Benchmark for OsO4 (C2/c)

### Density
| source | value | notes |
|---|---|---|
| r²SCAN+rVV10 | 5.71 g/cm³ | calculated |
| r²SCAN+D3(BJ) | 5.585 g/cm³ | calculated |
| DFT-r2SCAN | 5.23 g/cm³ | calculated |
| lab | 4.906 g/cm³ | monoclinic, 295 K |
| lab | 4.91 g/cm³ | 295 K |
| lab | 5.1 g/cm³ | monoclinic, 298 K |
| lab | 5 g/cm³ | 298 K |

### Formation energy
| source | value | notes |
|---|---|---|
| rev-vdW-DF2 | -1.048 eV/atom | calculated |
| DFT-HSE06 | -0.798 eV/atom | calculated |
| r²SCAN+rVV10 | -1.022 eV/atom | calculated |
| DFT (LDA) | -1.136 eV/atom | calculated |
| LAK | -1.158 eV/atom | calculated |
| r²SCANh | -0.925 eV/atom | calculated |
| DFT-PBE | -1.044 eV/atom | calculated |
| MACE-MPA-0 (a learned potential that was trained on PBE), at its own relaxed structure and not DFT's | -0.911 eV/atom | calculated |
| PBE0 | -0.806 eV/atom | calculated |
| r²SCAN+D3 | -1.024 eV/atom | calculated |
| DFT-PBEsol | -0.986 eV/atom | calculated |
| optB86b-vdW | -1.061 eV/atom | calculated |
| DFT-r2SCAN | -1.023 eV/atom | calculated |
| optB88-vdW | -1.137 eV/atom | calculated |
| lab | -93.6 kcal/mol, or -0.812 eV/atom | formation enthalpy, 298 K |